RuGeSi (P4/nmm), (100) surface, 10.2 Å film by HISS+SOC (remark: doubtful) → work function 5.0 eV
monoclinic MgIrP (010) surface (P2$_{1}$/c), 5.2 Å thick film by r2SCAN → work function 4.5 eV
tetragonal Mg$_{2}$PdSn$_{2}$ (001) surface (I4$_{1}$/amd), 19.6 Å thick film by vdW-DF2 → work function 3.7 eV
tetragonal Pt$_{8}$Pd (110) surface (I4/mmm), 11.7 Å thick film by PBEsol → work function 5.8 eV
Hf4VC5, (001) film, about 11 Å thick ({100} on the underlying cubic axes), with Ge for the outermost C by mBEEF → work function 4.4 eV
orthorhombic LaGa$_{4}$Al (110) surface (Cmcm), 8.6 Å thick film by LDA → work function 3.5 eV
tetragonal Sc$_{6}$C$_{2}$Bi$_{3}$ (101) surface (I4/mmm), 8.7 Å thick film by r2SCAN → work function 3.2 eV
orthorhombic MnPt$_{3}$Cu (010) surface (Cmcm), 9.2 Å thick film by PBEsol (remark: not the ground state) → work function 5.5 eV
cubic K$_{2}$NaZnF$_{6}$ (110) surface (Fm$\bar{3}$m), 5.9 Å thick film by PBEsol → work function 7.3 eV
Ba2YS3, (010) film, about 13 Å thick (on the ordered crystal's own axes), with Te for the outermost S by PBEsol → work function 3.4 eV
tetragonal ZrPt$_{7}$Ge$_{2}$ (100) surface (I4/mmm), 8.0 Å thick film by r2SCAN+D3(BJ) → work function 4.9 eV
cubic Ca$_{6}$Mg$_{2}$N (111) surface (Fm$\bar{3}$m), 17.7 Å thick film by PBEsol → work function 3.3 eV